When Zr-substituted perovskite SrTiO3 (1 Zr on Ti sites per 4 formula units) ((001) film at +1% biaxial strain, space group P1, pseudocubic axes a ≤ b, single domain at 0 K and fixed strain) is calculated with r2SCAN+rVV10 with PBEsol's Born charges and ε∞ (remark: this method missed its lab check; for one orientation of the dopants; seems to include a switch that may be irreversible; the cell is polar, so this may be a frozen ferroelectric's response; r2SCAN+rVV10 missed a lab check of how strain shifts anatase's soft mode; omits the quantum motion that keeps real SrTiO3 non-polar), the polarization induced by 1 MV/cm (normal to the film, in the softer sense) is 26.70 μC/cm² and the energy density stored at 1 MV/cm (normal to the film, in the softer sense) is 8.86 J/cm³.

When the reaction [C5H7O2]* + HfCp(NMe2)3 → NMe2* + [C5H7O2]Hf(C5H5)(NMe2)2* (HfCp(NMe2)3 = (cyclopentadienyl)tris(dimethylamido)hafnium) at a full inhibitor layer of acetylacetone (enol) (bound by Hacac + OH* → C5H7O2* + H2O; 3.3 per nm²) on a-HfO2 with a surface OH coverage of 6.7 per nm² (1.19 nm² cell) is calculated with rev-vdW-DF2//r2SCAN+rVV10 (remark: not checked against measurements; a higher saddle may lie on the way; from a constrained structure, not a true saddle; one patch of a glass that a learned potential made), the transition-state energy (relative to the separated reactants) is 1.66 eV and the activation barrier (from the adsorbed state) is 2.27 eV.

When the reaction HfCp(NMe2)3 → Hf(C5H5)(NMe2)2* + NMe2* (HfCp(NMe2)3 = (cyclopentadienyl)tris(dimethylamido)hafnium) at a full inhibitor layer of 1-hexyne (bound by BuCCH → C6H9* + ½ H2; 6.3 per nm²), less one molecule per cell, on bare ruthenium(0001) (1.57 nm² cell, gas at 10 Pa) is calculated with transition-state theory on r2SCAN+rVV10 (remark: not checked against measurements; a structure isn't fully relaxed; a surface atom is drawn up, over an unknown barrier; from a constrained structure, not a true saddle; the final products' energy is unknown; with estimated vibrations), the log10 of the net rate per site in s⁻¹, ignoring competing reactions (150 °C) is -81.1, the log10 of the net rate per site in s⁻¹, ignoring competing reactions (250 °C) is -67.0 and the log10 of the net rate per site in s⁻¹, ignoring competing reactions (350 °C) is -57.3.

When O-exchanged, initially bare TiN(100) (5.6 N nm⁻² replaced) (0.71 nm² cell) is calculated with r2SCAN+rVV10, the mean Bader charge (added O bonded to 5 Ti) is -1.46 e and the mean O-Ti bond length (added O bonded to 5 Ti) is 2.203 Å.